Simulation summary

O(2×2)/Ru(0001) surface with hcp-site O at 1/4 ML coverage, surface Ru atom (bonded to O and 9 Ru, and to C of the adsorbate; 1.1 Å below the adsorbate-free surface's top heavy atom; one of 2 alike) beside reacted AlHMe2 (split into CH4Al (on O and Ru) and CH3 (on Ru)), surface coverage 0.99 nm⁻²
functional: PBEsol ΔSCF on r²SCAN+rVV10 geometries
remark: its lab check passed, but had no case like this; other products may be lower
Fermi-referenced Ru 3d5/2 XPS binding energy calibrated to a single measured peak: 280.13 eV
ΔBE(Ru 3d5/2) vs. the substrate peak: 0.14 eV